Ni(111) with an adlayer of C atoms, 0.85 nm² cell by rev-vdW-DF2 (remark: the surface itself rearranges; at best metastable in rev-vdW-DF2; may be far too high, as forms that rebuild the surface were set aside) => work function Φ at 11.8 nm⁻² 5.29 eV, mean atoms-in-molecules (Bader) net charge per adsorbate at 11.8 per square nanometre -0.72 e
Ir(111) + 5.2 S/nm² (adsorbed on the bare surface), 0.76 nm² cell by rev-vdW-DF2//r2SCAN+rVV10 (remark: r2SCAN+rVV10 missed its lab check on level shifts) => Φ 5.15 eV, work function change relative to the unmodified surface -0.61 eV
clean Mo(110), full inhibitor layer of benzaldehyde (bound by benzaldehyde → C7H5O* + ½ H2), 1.54 nm² cell, 2.0 molecules per nm² by r2SCAN+rVV10 => Φ 3.79 eV
tungsten silicide (WSi2) (space group I4/mmm), substrate-free layer, 0.39 nm thick, parallel to the (001) plane, 3 atomic layers, both faces Si-terminated and cut 1.29 Å above the next W layer by PBEsol on rescaled r2SCAN geometries (remark: this method missed its lab check on elements' work functions) => work function Φ 4.54 eV
coherently strained Rh on Cu(100), 2 monolayers by r2SCAN+rVV10 => Φ 5.42 eV, shortest adlayer–Cu(substrate) interatomic distance, first adlayer 2.64 Å, Bader atomic charge averaged over the first layer -0.06 e, magnitude of the Hirshfeld spin population N↑ − N↓ per atom in the top layer 0.00 μ_B, top-layer d-band center, ε_d − E_F -2.06 eV
pseudomorphic Nb/ML-WS2, where ML denotes a single layer of WS2, 1 monolayer by r2SCAN+rVV10 => Φ 4.38 eV, shortest adlayer–S(substrate) interatomic distance, first adlayer 2.38 Å, Bader atomic charge averaged over the first layer 0.68 e, magnitude of the Hirshfeld spin population N↑ − N↓ per atom in the top layer 0.00 μ_B, top-layer d-band center, ε_d − E_F 0.39 eV
one V atom on a free-standing 1H-TaS2 monolayer with a top-bottom S vacancy pair at the closest possible separation, where it lands, in a periodic sheet of 46 atoms by rev-vdW-DF2 => work function on the side with the atom 5.53 eV
Rh(111) with an adlayer of C atoms, 1.01 nm² cell by rev-vdW-DF2 => work function Φ at 7.9 nm⁻² 6.06 eV, mean atoms-in-molecules (Bader) net charge per adsorbate at 7.9 per square nanometre -0.32 e, work function Φ at 8.9 nm⁻² 6.06 eV, mean atoms-in-molecules (Bader) net charge per adsorbate at 8.9 per square nanometre -0.30 e, work function Φ at 9.9 nm⁻² 6.08 eV, mean atoms-in-molecules (Bader) net charge per adsorbate at 9.9 per square nanometre -0.29 e